- unpassivated silicon (100) in the p(2×2) tilted-dimer structure, surface Si atom (bonded to 3 Si, and to B of the adsorbate; 0.3 Å below the adsorbate-free surface's top heavy atom) beside reacted BCl3 (split into BCl2 (on Si) and Cl (on Si)), θ = 0.85 nm⁻²: PBEsol ΔSCF on r2SCAN+rVV10 geometries (remark: its lab check passed, but had no case like this; other products may be lower) core-level Si 2p3/2 binding energy (from the vacuum level of the adsorbate-free surface, calibrated to one measured line) 104.44 eV, core-level Si 2p3/2 binding-energy shift (relative to the substrate's own line) 0.10 eV
- amorphous SiO2 surface at a coverage of 4.1 OH per nm², Si atom (in a molecule with no bond to the surface; bonded to H and 3 N) of intact adsorbed SiH(NMe2)3, θ = 0.69 nm⁻²: HSE06 ΔSCF on r2SCAN+rVV10 geometries (remark: its lab check passed, but had no case like this; one small patch, and a learned potential made the glass; the surface is metastable, as it has a lower form) core-level Si 2p3/2 binding energy (from the vacuum level of the adsorbate-free surface, calibrated to one measured line) 106.79 eV, core-level Si 2p3/2 binding-energy shift (relative to the substrate's own line) -2.12 eV